DFT results

Q: What does DFT-HSE06 give for Sc5PSe4 (space group I4/m) (+1.6% axial strain in the [100] direction)?
A: The density of states within about 0.2 eV of the Fermi level is 0.292 states/eV per atom.